Within r²SCAN+D3(BJ), the neutral C interstitial in Cu3Pd13 [Amm2] (32 atoms/cell) is found to have an average DOS within approximately ±0.4 eV of the Fermi level of 1.084 states/eV per atom. The neutral Mg self-interstitial in CMgRuSc2 [P4/mmm] (30-atom cell, chemical potentials of the pure elements) was studied in MACE-MPA-0 (machine-learned potential), where its E_form equals 4.95 eV. The (10-10) facet of Al3Ga2IrSc3 [P-62m] (17.2 Å thin film) was studied in DFT-HSE06, where its work function equals 3.64 eV. Within DFT-PBEsol, the (100) surface of TiVGe [Pnma] (13.2 Å film) (remark: doubtful: the cells may be in different spin or electronic states, so their differences needn't come from the stated change) is found to have a work function of 3.35 eV. A neutral Bi vacancy in ScBi2S4Br [C2/m] (48-atom cell, from the pure elements) was studied in DFT (LDA) (remark: doubtful: it includes the strain energy of another functional's geometry), where its E_form equals 4.14 eV. A Rh-on-Ni substitution in Hf2Ni4Sb4Zr [I-42m] (1 out of 16) was studied in mBJ, where its calculated widest DOS gap near the Fermi level EF equals 0.561 eV and its calculated electronic gap between occupied and empty levels equals 0.000 eV. Ga substituting for Ti in TiS3 [P21/m] (1 in 8) was studied in DFT (LDA), where its calculated electronic gap between occupied and empty levels equals 0.000 eV. Within SCAN, the (10-11) facet of Ca2RaSb2 [P-3m1] (11.9 Å thin film) is found to have a valence band maximum below the vacuum level of 3.56 eV. Within PBEsol+DMFT, a (010)-cut slab of AgCo2F8Ni (~10 Å thick, indexed on the ordered crystal's axes, outermost F replaced by Cl) is found to have a max. long-lived d moment (PM state) of 2.906 μB and a maximum instantaneous local moment of a d shell of 2.922 μB. The (10-10) facet of In2Rh [P-62m] (12.8 Å thin film) was studied in N12, where its average DOS within approximately ±0.2 eV of the Fermi level equals 0.502 states/eV per atom. Ti4GaC2Se [P-6m2] was studied in DFT-HSE06, where its average DOS within approximately ±0.4 eV of the Fermi level equals 0.231 states/eV per atom. Within HSE12s, Ag2BPd6 [Fm-3m] is found to have an average DOS within approximately ±0.2 eV of the Fermi level of 0.214 states/eV per atom.